{"compound": "LiSbO3", "space_group": "R3c", "method": "r2SCAN+rVV10", "density [g/cm³]": 5.79, "energy above competing phases [meV/atom]": 14, "cohesive energy [eV/atom]": 4.49}
{"compound": "SrCd2As2 (strontium cadmium arsenide)", "space_group": "#164", "method": "r²SCAN", "density [g/cm³]": 5.93, "energy above competing phases [meV/atom]": -92, "cohesive energy [eV/atom]": 2.72}
{"compound": "RbCl", "space_group": "Pm-3m", "method": "r²SCAN", "density [g/cm³]": 3.30, "energy above competing phases [meV/atom]": 21, "cohesive energy [eV/atom]": 3.23, "measured": "RbCl (NaCl structure, Fm-3m): cohesive energy 3.17 eV per atom; RbCl (rock salt, Fm-3m): density 2.825 g/cm³ (300 K, X-ray density)"}
{"compound": "cubic antiperovskite SnCa3O", "method": "r²SCAN", "density [g/cm³]": 3.79, "energy above competing phases [meV/atom]": -60, "cohesive energy [eV/atom]": 4.28}
{"compound": "LiLa4AgO8 (lithium lanthanum silver oxide)", "space_group": "#65", "method": "r²SCAN", "density [g/cm³]": 6.43, "energy above competing phases [meV/atom]": -20, "cohesive energy [eV/atom]": 6.00}
{"compound": "La2PI", "space_group": "#164", "method": "r²SCAN", "density [g/cm³]": 5.69, "cohesive energy [eV/atom]": 4.76, "states at Fermi level [per eV per atom]": 0.37}
{"compound": "Li3MoO4", "space_group": "P-1", "method": "r²SCAN", "density [g/cm³]": 4.18, "energy above competing phases [meV/atom]": 20, "cohesive energy [eV/atom]": 4.96}
{"compound": "K3OBr", "space_group": "#12", "method": "r²SCAN", "density [g/cm³]": 2.36, "energy above competing phases [meV/atom]": 46, "cohesive energy [eV/atom]": 2.80}
{"compound": "K4Na2O (potassium sodium oxide)", "space_group": "#139", "method": "rev-vdW-DF2", "density [g/cm³]": 1.21, "states at Fermi level [per eV per atom]": 0.302}
{"compound": "In2SnI4", "space_group": "Pbam", "method": "r2SCAN+rVV10", "density [g/cm³]": 4.96, "cohesive energy [eV/atom]": 2.57}
{"compound": "AlS (aluminium monosulfide)", "space_group": "#164", "method": "r2SCAN+rVV10", "density [g/cm³]": 2.23, "energy above competing phases [meV/atom]": 50, "cohesive energy [eV/atom]": 4.41}
{"compound": "ZrNF (zirconium nitride fluoride)", "space_group": "#14", "method": "r2SCAN+rVV10", "density [g/cm³]": 5.47, "energy above competing phases [meV/atom]": -89, "cohesive energy [eV/atom]": 6.78}
{"compound": "Hf4Cs8AsF21", "space_group": "#156", "method": "r²SCAN", "density [g/cm³]": 5.16, "energy above competing phases [meV/atom]": 31, "cohesive energy [eV/atom]": 5.01}
{"compound": "SiSbH", "space_group": "#36", "method": "r2SCAN+rVV10", "density [g/cm³]": 3.98, "energy above competing phases [meV/atom]": 99, "cohesive energy [eV/atom]": 3.22}
{"compound": "Fr2SnBi2", "space_group": "C2/m", "method": "r2SCAN+rVV10", "density [g/cm³]": 7.31, "energy above competing phases [meV/atom]": 35, "states at Fermi level [per eV per atom]": 0.26}
{"compound": "Y2Zr3O9 (yttrium zirconium oxide)", "space_group": "#1", "method": "r²SCAN", "density [g/cm³]": 5.64, "energy above competing phases [meV/atom]": 48, "cohesive energy [eV/atom]": 7.41}
{"compound": "Mn3Ge2Te5", "space_group": "#164", "method": "r2SCAN+rVV10", "density [g/cm³]": 6.30, "energy above competing phases [meV/atom]": 35, "cohesive energy [eV/atom]": 3.43}
{"compound": "In2Ga4O9 (indium gallium oxide)", "space_group": "#193", "method": "r²SCAN", "density [g/cm³]": 6.55, "energy above competing phases [meV/atom]": 25, "cohesive energy [eV/atom]": 4.77}
{"compound": "ZrSi2-type hafnium disilicide", "method": "r²SCAN", "density [g/cm³]": 8.02, "energy above competing phases [meV/atom]": 10, "cohesive energy [eV/atom]": 5.79, "states at Fermi level [per eV per atom]": 0.21, "measured": "density 7.98 g/cm³ (theoretical density)"}
{"compound": "SrHF (strontium hydride fluoride)", "space_group": "#189", "method": "r²SCAN", "density [g/cm³]": 4.23, "energy above competing phases [meV/atom]": 41, "cohesive energy [eV/atom]": 4.08}
{"compound": "Ba2PtBi4 intermetallic", "space_group": "#38", "method": "r²SCAN", "density [g/cm³]": 9.07, "energy above competing phases [meV/atom]": 39, "cohesive energy [eV/atom]": 3.43, "states at Fermi level [per eV per atom]": 0.45}
{"compound": "LaOsIrSi2 (lanthanum osmium iridium silicide)", "space_group": "#119", "method": "r2SCAN+rVV10", "density [g/cm³]": 10.89, "cohesive energy [eV/atom]": 6.97, "states at Fermi level [per eV per atom]": 0.432}
{"compound": "Os2VGa intermetallic", "space_group": "#139", "method": "r²SCAN", "density [g/cm³]": 15.29, "cohesive energy [eV/atom]": 6.24, "states at Fermi level [per eV per atom]": 0.188}
{"compound": "Sr2GeC3H2", "space_group": "P-3m1", "method": "r²SCAN", "density [g/cm³]": 3.54, "cohesive energy [eV/atom]": 4.74, "states at Fermi level [per eV per atom]": 0.205}
{"compound": "KHgSb", "space_group": "P63/mmc", "method": "r2SCAN+rVV10", "density [g/cm³]": 5.99, "energy above competing phases [meV/atom]": -53, "cohesive energy [eV/atom]": 1.93, "states at Fermi level [per eV per atom]": 0.03}
{"compound": "β-oxovanadium(V) phosphate", "method": "r2SCAN+rVV10", "density [g/cm³]": 3.33, "energy above competing phases [meV/atom]": 6, "cohesive energy [eV/atom]": 5.72}
{"compound": "LiKGeS2", "space_group": "#11", "method": "r²SCAN", "density [g/cm³]": 2.51, "cohesive energy [eV/atom]": 3.53}
{"compound": "Na3BaSrN (sodium barium strontium nitride)", "space_group": "#160", "method": "r²SCAN", "density [g/cm³]": 2.39, "energy above competing phases [meV/atom]": 8, "cohesive energy [eV/atom]": 2.29, "states at Fermi level [per eV per atom]": 0.43}
{"compound": "Nb3Co3Sb4 (niobium cobalt antimonide)", "space_group": "#220", "method": "r²SCAN", "density [g/cm³]": 9.04, "energy above competing phases [meV/atom]": 253, "cohesive energy [eV/atom]": 4.47}
{"compound": "Sc2Zr2MoTc7", "space_group": "Pmmm", "method": "r²SCAN", "density [g/cm³]": 8.95, "energy above competing phases [meV/atom]": 106, "cohesive energy [eV/atom]": 5.96, "states at Fermi level [per eV per atom]": 0.77}
{"compound": "Ga2CaGe2O8", "space_group": "#14", "method": "r²SCAN", "density [g/cm³]": 4.15, "energy above competing phases [meV/atom]": 39, "cohesive energy [eV/atom]": 5.12}
{"compound": "SrCu2As4 (strontium copper arsenide)", "space_group": "#139", "method": "r²SCAN", "density [g/cm³]": 5.54, "energy above competing phases [meV/atom]": 133, "cohesive energy [eV/atom]": 3.31, "states at Fermi level [per eV per atom]": 0.35}